Q: What does optB88-vdW//rev-vdW-DF2 give for C2H4 on oxygen-covered, Al-terminated θ-CuAl2(001) (O coverage 10.9 nm⁻²) (A = 1.46 nm²) (remark: the same calculation in rev-vdW-DF2 missed its lab check on clean surfaces; the surface itself rearranges; the layer rearranges into a higher form than its reference, and a lower one may exist; the layer has a lower arrangement that the search missed; may include a further rebuilding of the surface)?
A: The adsorption energy (negative if bound) is -0.87 eV and the change in adsorption energy from the clean surface (positive if weaker) is 0.36 eV.

Q: What does rev-vdW-DF2 give for CH3CH2OH_ads on nickel (111) (remark: this method missed its lab check)?
A: The adsorption energy (negative if bound) is -0.65 eV and the formation energy (against CH4(g), H2O(g) and H2(g)) is 1.01 eV.

Task: estimate the vdW-DF2 result for EtOH adsorbed on TiN(111), with a full layer of NH in the places of the next N (molecular adsorption, coverage 1.08 nm⁻²) (remark: not checked against measurements; an idealized termination).
Answer: adsorption energy (negative if bound) -0.36 eV

Q: What does r2SCAN+rVV10//rev-vdW-DF2 give for Ir(211) with adsorbed cyclo-CH2CH2CH2CH2CH2 (remark: the same calculation in rev-vdW-DF2 missed its lab check)?
A: The adsorption energy (negative if bound) is -0.93 eV and the formation energy (against CH4(g) and H2(g)) is 2.99 eV.